DFT results

According to LAK on r2SCAN geometries, an O atom (bonded to 1 In, 1 Ga and 2 Zn; 3.28 Å from the defect) at interstitial H (charge -1; as H on metal; nearest metals Zn at 1.7 Å, Zn at 1.8 Å, Ga at 3.0 Å, Ga at 3.0 Å and Zn at 3.2 Å) in non-crystalline InGaZnO$_{4}$ (remark: such values missed their lab check; a learned potential made the glass; usually not the lowest form at this charge; the sign means little, as η is near 1) has a quadrupole coupling C_Q of ¹⁷O of -2.88 MHz.